DFT results

Compound; Symmetry; Theory; Mean distance from Mn to its 4 nearest neighbours [Å]
ordered Mg1.5Cd0.5MnO3; Cm; PBEsol; 2.033